Calculated properties

When SrCuSF in P4/nmm is calculated with PBEsol, the median of the optical transition energies is 5.880 eV.
We ran GW (G₀W₀@r2SCAN) on HfSi3C4 in Amm2 (Amm2 ordering) and found that its median of the optical transition energies is 6.395 eV.
When Sr2FeAsO6 in I4/m (AFM, alternating (101) planes) is calculated with evGW@r2SCAN, the median of the optical transition energies is 11.93 eV.
When Zn5HgS6 in P1 (lattice fixed to that of Zn5HgSe6) is calculated with r2SCAN, the median of the optical transition energies is 6.263 eV.
We ran rev-vdW-DF2 on diphosphorus trisulfide in P21/m (remark: doubtful: so small a gap may close between the k-points) and found that its median of the optical transition energies is 1.541 eV.
When Cd5Hg3S8 in P3m1 (P3m1 atomic arrangement with 12% mixed pairs) is calculated with r2SCAN, the median of the optical transition energies is 5.005 eV and the energy difference ΔE with respect to the P3m1 arrangement having 25% dissimilar-atom pairs is -0.698 meV/atom.
When carbon disulphide in Cmce (-1.6% biaxial strain parallel to (001)) is calculated with r2SCAN+D3(BJ), the median of the optical transition energies is 4.365 eV, the strain energy per atom is 0.107 meV/atom and the average of the two in-plane principal stresses (tension taken as positive) is -0.051 GPa.
When scandium(III) chloride in Pmmn (lattice fixed to that of YCl3) is calculated with rev-vdW-DF2, the median of the optical transition energies is 6.353 eV.
We ran mBJ on KCO2H in Cmcm and found that its median of the optical transition energies is 16.73 eV.
When LaBiIn2O6 in Pmn21 (-1% biaxial strain parallel to (010)) is calculated with PBEsol, the median of the optical transition energies is 6.397 eV, the strain energy per atom is 1.942 meV/atom and the average of the two in-plane principal stresses (tension taken as positive) is -2.061 GPa.
When Pb5GeO8 in P-1 is calculated with rev-vdW-DF2, the median of the optical transition energies is 4.854 eV.
When rhombohedral S in R-3 (-0.75% biaxial strain in the (11-20) plane) is calculated with rev-vdW-DF2, the median of the optical transition energies is 4.744 eV, the strain energy per atom is 0.325 meV/atom and the average of the two in-plane principal stresses (tension taken as positive) is -0.231 GPa.
When Na2CdBr4 in Cmmm (under uniaxial strain of -2.25% in the [001] direction, other dimensions fixed) is calculated with rSCAN, the median of the optical transition energies is 8.838 eV, the strain energy per atom is 2.582 meV/atom and the tension-positive uniaxial stress is -1.115 GPa.
We ran r2SCAN on CaCu2GeSe4 in I-4 and found that its median of the optical transition energies is 3.309 eV.
We ran PBEsol on silver gallium oxide in Pna21 (-1% biaxial strain parallel to (100)) and found that its median of the optical transition energies is 3.725 eV, its strain energy per atom is 1.216 meV/atom and its average of the two in-plane principal stresses (tension taken as positive) is -1.222 GPa.
We ran PBEsol on normal spinel magnesium aluminum oxide (ε_[111] = -1.5%, uniaxial) and found that its median of the optical transition energies is 12.57 eV, its strain energy per atom is 2.434 meV/atom and its tension-positive uniaxial stress is -5.187 GPa.